Computed values

| Crystal | Symmetry | System | Functional | Remark | Result |
|---|---|---|---|---|---|
| tetragonal Pt₃Rh₂(110) slab | I4/mmm, #139 | d_slab = 3.9 Å | PBEsol | - | work function 5.72 eV |
| monoclinic Au₂Sr₂Ge₃ | P2₁/m, #11 | neutral Au self-interstitial (Auᵢ), 28-atom simulation cell, with respect to the elemental phases | HSE06 | doubtful: it includes the strain energy of another functional's geometry | formation energy 1.02 eV |
| tetragonal CuSrF₄ | I4/mcm, #140 | - | r²SCAN | - | largest spin moment on one atom 0.774 μB |
| monoclinic Cu₃AgRu₂ | Pm, #6 | - | r²SCAN | - | density of states within about 0.4 eV of the Fermi level 1.013 states/eV per atom |